(001) tetragonal Mg₄Te₃Se surface (space group P4̄m2, No. 115), top layer half a layer of Mg, then Te, Mg, Te, Mg and Te, from the bulk band edges
functional: DFT-HSE06
CBM depth below vacuum: 4.43 eV